β-Si3N4(0001) substrate with reactive-site densities of 6.0 NH2/nm² and 6.0 NH/nm², reaction N-H* + BCl3 → N-BCl2* + HCl (first ligand exchange), A = 1.50 nm² per surface cell; transition-state theory on ωB97M-V//r²SCAN+rVV10 with a CCSD(T) cluster correction (remark: r2SCAN+rVV10 missed its lab check on barriers; the saddle may be that of another motion); log10 of the surface reaction rate constant in s⁻¹, starting from the adsorbed state, at 100 °C: -1.6; log10 of the surface reaction rate constant in s⁻¹, starting from the adsorbed state, at 200 °C: 1.5; log10 of the surface reaction rate constant in s⁻¹, starting from the adsorbed state, at 300 °C: 3.5; log10 of the surface reaction rate constant in s⁻¹, starting from the adsorbed state, at 400 °C: 4.9
otherwise H-covered Al0.25Ga0.75N(0001), reaction NH2* + H* → NH3(g) (recombinative desorption) at two neighbouring top atoms (Ga-NH2 and Ga-H), H on three top atoms in four, 1.04 nm² cell; transition-state theory on rev-vdW-DF2//r²SCAN+rVV10 (remark: r2SCAN+rVV10 missed its lab check on barriers; one random arrangement of the alloy; the products lie above the transition state; the surface rearranged as it relaxed); log10 of the rate constant in s⁻¹ at 700 °C: 6.7; log10 of the rate constant in s⁻¹ at 900 °C: 7.9; log10 of the rate constant in s⁻¹ at 1100 °C: 8.8